When Ba2NF in R-3m is calculated with r2SCAN meta-GGA, the calculated direct gap Eg^dir is 1.21 eV. We ran Meep, on r2SCAN+rVV10 on Er₅Co₂Te₂ in Cmcm, #63 and found that its ER of the wire-grid polarizer (WGP) at 248 nm is 29.2 dB and its wire-grid transmittance T at λ = 248 nm is 45 %. When SmPdGe in Pnma is calculated with r2SCAN meta-GGA, the bulk modulus is 106 GPa. When AgBe₂GaSe₄ in I4̄2m, #121 is calculated with r2SCAN meta-GGA, the V/N is 20.8 Å3/atom. We ran PBEsol, with HSE06's band energies on HoAlO3 in Pnma and found that its electron momentum scattering time is 8 fs, its electron mobility μe along the most favorable axis, from full electron–phonon matrix elements is 12 cm2/V·s, its magnitude of the Seebeck coefficient at an electron concentration of 10¹⁸ cm⁻³ in that model is 560 μV K⁻¹, its HSE06 electron DOS effective mass is 2.74 mₑ and its μ(m*_DOS/m0)^(3/2) for electrons is 38 cm2/V·s. We ran r2SCAN meta-GGA on Tb4C2N in R-3m (remark: 4f levels left out) and found that its calculated bandgap is 0.00 eV. When Cu2ZnGeTe3S in Cm is calculated with r2SCAN meta-GGA (remark: without scattering by electrons), the lattice thermal conductivity along the a axis at room temperature from the Boltzmann transport equation with r2SCAN is 6.89 W/(m K), the κ_lat,b (300 K, BTE, r2SCAN) is 7.06 W/(m K), the c-axis lattice thermal conductivity at room temperature from the Boltzmann transport equation with r2SCAN is 6.33 W/(m K), the isotope-pure κph at room temperature, averaged over directions (BTE, r2SCAN) is 6.78 W/(m K) and the maximum directional lattice thermal conductivity at room temperature from the Boltzmann transport equation with r2SCAN is 7.06 W/(m K). We ran r2SCAN meta-GGA on Li₆Au₂Zn in R3̄m, #166 and found that its mass density is 6.21 g cm⁻³, its cohesive energy is 2.33 eV per atom and its electronic density of states at the Fermi level N(EF) is 0.36 per eV per atom. When the (001) facet of Ag₂HgSiSeS₃ in Cm, #8 is calculated with r2SCAN meta-GGA, the E_surf is 0.30 J/m^2. We ran phonons at Γ and the response to a field (r2SCAN+rVV10) on indium(II) telluride (InTe) in P6₃/mmc, #194 (temperature: 300, bands: hse06, carriers: electrons, doping: 19) and found that its static permittivity entered in the AMSET transport calculation is 10.4 and its polar phonon effective energy ħω_eff is 21 meV. When B3 magnesium selenide is calculated with r2SCAN meta-GGA, the electron band mass is 0.22 mₑ. We ran DD-r2SCANH with spin-orbit coupling on AgCd₂InS₄ in Pmn2₁, #31 and found that its DD-r2SCANH minimum direct gap minus fundamental gap is 0.00 eV. We ran r2SCAN meta-GGA on TaNbO2N2 in P21 and found that its G is 133 GPa and its elastic modulus is 343 GPa. We ran HSE06 hybrid DFT on LuAM (Lu₄Al₂O₉) in P2₁/c, #14 and found that its calculated bandgap is 5.74 eV. When Mg3Te2Se in Cc is calculated with r2SCAN+rVV10, the mass density is 3.67 g cm⁻³, the decomposition energy ΔEd (compound minus competing phases) is 18 meV atom⁻¹ and the cohesive energy is 3.35 eV per atom. We ran r2SCAN meta-GGA on Y5GeSi2 in I4/mcm and found that its total magnetic moment per atom is 0.10 μB per atom. When ReGe2 in C2/m is calculated with r2SCAN meta-GGA, the transport spin polarization (negative if minority spins dominate) is 0.00 %, the ωp,min over all directions is 1.33 eV, the plasma frequency maximized over polarization directions is 2.44 eV, the resistivity scaling figure of merit ρ0 × λ is 38.7 10⁻¹⁶ Ω m², the ρ0λ along the optimal transport axis is 24.3 10⁻¹⁶ Ω m² and the product of bulk resistivity and mean free path along the least favourable axis is 60.0 10⁻¹⁶ Ω m². When Ag₂CdSnTe₄ in I4̄2m, #121 is calculated with r2SCAN+rVV10, the maximum directional lattice thermal conductivity at room temperature from the Boltzmann transport equation with r2SCAN is 1.00 W/(m K). When Nb2N3 in Pnma is calculated with r2SCAN meta-GGA, the vF (rms) is 3.35 10⁵ m/s, the plasma frequency along the a axis is 2.30 eV, the ħω_p,b is 3.54 eV and the intraband plasma frequency for c-axis polarisation is 1.68 eV. When Sr₃In₄Al₂ in Cm, #8 is calculated with r2SCAN, from the Fermi surface, the directionally averaged Drude plasma energy is 2.56 eV. When Ga₂SiTe in I4̄2d, #122 is calculated with HSE06+D3, the total magnetic moment per atom is 0.00 μB per atom. We ran r2SCAN meta-GGA on YSi2 in Cmmm and found that its mass density is 4.12 g cm⁻³, its decomposition energy ΔEd (compound minus competing phases) is 84 meV atom⁻¹, its cohesive energy is 5.05 eV per atom and its electronic density of states at the Fermi level N(EF) is 0.29 per eV per atom. As measured, YSi2 (phase not stated) has a density of 4.35 g/cm³ (pycnometry). We ran DD-r2SCANH with spin-orbit coupling on Ca₃UN₄ in I4/mmm, #139 and found that its calculated bandgap is 2.49 eV. We ran r2SCAN+U on HfV₂O₆ in Pbcn, #60 and found that its calculated direct gap Eg^dir is 0.71 eV. We ran r2SCAN+rVV10 on zinc-blende Sn₀.₅Ge₀.₅ and found that its E_f is 0.03 eV per atom. When La₄Zn₂O in I4/mmm, #139 is calculated with r2SCAN meta-GGA, the r2SCAN λ⟨ω²⟩ with spin-orbit correction where applied is 51 meV² and the logarithmic average phonon frequency ω_log is 10.9 meV. When TaV₂W₂Si₁₀ in I4/mmm, #139 is calculated with r2SCAN meta-GGA, the V/N is 13.3 Å3/atom. When Zn₂SbI in I4̄2d, #122 is calculated with strained cells' levels (r2SCAN, without spin-orbit coupling), the electron deformation potential is 5.1 eV. When Bi₂SeS₂ in R3̄m, #166 is calculated with r2SCAN+rVV10, the mass density is 6.86 g cm⁻³, the decomposition energy ΔEd (compound minus competing phases) is 42 meV atom⁻¹ and the cohesive energy is 3.20 eV per atom. When Sc₃AlO₆ in R3̄, #148 is calculated with HSE06, on the structure from r2SCAN0, the ion-clamped dielectric constant from the HSE06 hybrid functional is 3.75. We ran r2SCAN meta-GGA on the (111̄) facet of Na₂Pd₂Sb in C2/c, #15 and found that its vacuum work function is 3.53 eV. We ran DFT (PBEsol) on ScFe₄Ga₄Al₄ in I4/mmm, #139 and found that its average phonon-limited current spin polarization is 31 %, its maximum current spin polarization in any direction (electron–phonon scattering only) is 60 %, its absolute value of the average spin polarisation of the phonon-limited current is 31 % and its minimum eigenvalue of the electron-phonon resistivity tensor ρe-ph at room temperature is 18.91 micro-ohm cm.